NaLiSrBr4 (Cm) was studied in TASK, where its calculated minimum direct band gap equals 7.214 eV.
Within HSE06, rhombohedral AsB5PSb3 (R3m) is found to have a calculated minimum direct band gap of 1.708 eV.
rhombohedral Al4BPSb4 (R3m) was studied in r²SCAN+SOC (remark: doubtful: the gap is so narrow that the bands may be crossed or inverted), where its calculated minimum direct band gap equals 0.039 eV.
Within HSE06, trigonal ordered MgSe0.5Te0.5 (P3m1) is found to have a calculated minimum direct band gap of 2.632 eV.
hexagonal N2SeZr2 (P63/mmc) ((0001) in-plane biaxial strain of +1%) was studied in HSE06, where its calculated minimum direct band gap equals 2.406 eV, its energy relative to the unstrained structure equals 3.107 meV atom⁻¹ and its mean in-plane stress σ∥ (positive = tensile) equals 3.233 GPa.
Ruddlesden–Popper O7Sr3Ti2 (I4/mmm) (+2.25% [100]/[001] shear strain) was studied in optB86b-vdW, where its calculated minimum direct band gap equals 2.163 eV.
Within rVV10, triclinic NOSe2 (P-1) (under an applied pressure of 0.5 GPa) is found to have a calculated minimum direct band gap of 1.070 eV.
Within GW (G₀W₀@r²SCAN), orthorhombic Ge4SiSn (Imm2) (under an applied pressure of 3 GPa) is found to have a calculated minimum direct band gap of 0.767 eV.